Simulation summary

Calculations on the (10-10) surface of MnCoGe in P63/mmc, hexagonal (3.5 Å thick) with LDA (remark: doubtful: it includes the strain energy of another functional's geometry) yield a surface energy of 2.5 J m-2.

With PET-OMAD-S (machine-learned potential), we obtain for the (010) surface of LiC2HO2 in P-1, triclinic (14.1 Å thick) a surface energy of 0.3 J m-2.

Calculations on the (10-10) surface of HfTaN2 in P-3m1, trigonal (5.2 Å thick) with HSE06 (remark: doubtful: it includes the strain energy of another functional's geometry) yield a surface energy of 1.6 J m-2.

Calculations on the (10-10) surface of Ti6Al2O in P-3m1, trigonal (9.9 Å thick) with SCAN+rVV10 (remark: doubtful: it includes the strain energy of another functional's geometry) yield a surface energy of 2.2 J m-2.

Calculations on the (010) surface of PtNi4CuAl4 in Amm2 (3.8 Å film) with PBEsol yield a surface energy of 2.0 J m-2.

Calculations on the (11-20) surface of MgBeZnTe3 in P3m1, trigonal (6.4 Å thick) with PBEsol yield a surface energy of 0.3 J m-2.

Calculations on the (11-20) surface of Zr4AsN2S in P-6m2, hexagonal (5.1 Å thick) with vdW-DF2 (remark: doubtful: it includes the strain energy of another functional's geometry) yield a surface energy of 1.3 J m-2.

With LDA, we obtain for the (10-10) surface of Y3RuIn3Ge2 in P-62m, hexagonal (12.5 Å thick) (remark: doubtful: it includes the strain energy of another functional's geometry) a surface energy of 1.3 J m-2.

Calculations on the (110) surface of Co3PtNi2 in C2/m, monoclinic (9.7 Å thick) with LDA (remark: doubtful: it includes the strain energy of another functional's geometry) yield a surface energy of 3.3 J m-2.

Calculations on the (100) surface of FeRhPd in P4/nmm, tetragonal (5.4 Å thick) with LDA (remark: doubtful: it includes the strain energy of another functional's geometry) yield a surface energy of 2.8 J m-2.

With HSE06, we obtain for the (100) surface of Ag3PTe4 in Pmn21, orthorhombic (8.6 Å thick) a surface energy of 0.2 J m-2.

Calculations on the (110) surface of TaVW4 in P4/mmm, tetragonal (8.9 Å thick) with PBEsol yield a surface energy of 3.3 J m-2.

Calculations on the (110) surface of Hf5Ru4In in P4/mmm (6.7 Å film) with HSE06 (remark: doubtful: it includes the strain energy of another functional's geometry) yield a surface energy of 2.2 J m-2.

Calculations on the (10-10) surface of Ca3Mg4 in P63/m, hexagonal (8.1 Å thick) with TM (remark: doubtful: it includes the strain energy of another functional's geometry) yield a surface energy of 0.7 J m-2.

With r²SCAN+rVV10, we obtain for the (110) surface of Mo2GeSi3 in P4mm, tetragonal (9.1 Å thick) (remark: doubtful: it includes the strain energy of another functional's geometry) a surface energy of 2.4 J m-2.

With PBEsol+D3, we obtain for the (010) surface of LaBiO2Se in P21/m, monoclinic (4.1 Å thick) (remark: doubtful: it includes the strain energy of another functional's geometry) a surface energy of 0.8 J m-2.

With MS1, we obtain for the (001) surface of Au2Ag3 in C2/m, monoclinic (9.1 Å thick) (remark: doubtful: it includes the strain energy of another functional's geometry) a surface energy of 1.1 J m-2.

With MACE-MPA-0 (machine-learned potential), we obtain for the (101) surface of CaMnSb2 in P4/nmm, tetragonal (4.0 Å thick) (remark: not the ground state) a surface energy of 0.6 J m-2.

With PET-OMat-S (machine-learned potential), we obtain for the (100) surface of InGa2P3 in C2/m, monoclinic (17.9 Å thick) a surface energy of 0.6 J m-2.

Calculations on the (11-20) surface of ScCrAs2 in R-3m (7.5 Å film) with r²SCAN yield a surface energy of 1.3 J m-2.

With PET-OMAD-S (machine-learned potential), we obtain for the (10-10) surface of BaRh2In in R-3m, rhombohedral (5.3 Å thick) a surface energy of 0.8 J m-2.

With WC, we obtain for the (010) surface of ScAsTe in Pnma, orthorhombic (3.9 Å thick) (remark: doubtful: it includes the strain energy of another functional's geometry) a surface energy of 0.8 J m-2.

Calculations on the (010) surface of Sr4Ag in Fdd2, orthorhombic (11.3 Å thick) with PBEsol yield a surface energy of 0.5 J m-2.

Calculations on the (010) surface of Y6GaTe5 in C2/m, monoclinic (19.2 Å thick) with MS1 (remark: doubtful: it includes the strain energy of another functional's geometry) yield a surface energy of 0.6 J m-2.

Calculations on the (10-10) surface of HfMo2N3 in P6322, hexagonal (8.7 Å thick) with WC (remark: doubtful: it includes the strain energy of another functional's geometry) yield a surface energy of 2.7 J m-2.

With AM05, we obtain for the (11-20) surface of Ni2In3 in P-3m1, trigonal (8.7 Å thick) (remark: doubtful: it includes the strain energy of another functional's geometry) a surface energy of 1.2 J m-2.

Calculations on the (100) surface of Ge2STe in P21/m (17.3 Å film) with MACE-MPA-0 (machine-learned potential) (remark: doubtful: the cells may differ in a second way, such as a distortion that only some of them made, so their differences needn't come from the stated change) yield a surface energy of 0.0 J m-2.

Calculations on the (001) surface of NbRh in Pmma, orthorhombic (4.8 Å thick) with r²SCAN yield a surface energy of 2.2 J m-2.

With LDA, we obtain for the (010) surface of VMo2 in P21/m, monoclinic (10.9 Å thick) (remark: doubtful: it includes the strain energy of another functional's geometry) a surface energy of 3.2 J m-2.

With r²SCAN+SOC, we obtain for the (110) surface of HgZnSe2 in I-42d, tetragonal (4.2 Å thick) (remark: doubtful: it includes the strain energy of another functional's geometry) a surface energy of 0.2 J m-2.

With HSE06, we obtain for the (10-10) surface of MnAl6Si2 in P-62m, hexagonal (17.7 Å thick) (remark: doubtful: it includes the strain energy of another functional's geometry) a surface energy of 1.0 J m-2.

With HSEsol, we obtain for the (100) surface of LaPdSb2 in P4/nmm, tetragonal (6.7 Å thick) (remark: doubtful: it includes the strain energy of another functional's geometry) a surface energy of 1.0 J m-2.